Within r²SCAN+D3(BJ), neutral Li in an interstitial position (Li_i) in AuInTe2 in Pbcn (32-atom cell, from the pure elements) (remark: doubtful) is found to have a formation energy of -0.63 eV.

Within r²SCAN, a substitutional Ni impurity at the Ir site (NiIr) (next to 12 Ir) in Ir7Ru in Fm-3m (1 in 28) is found to have a substitution energy of 0.17 eV.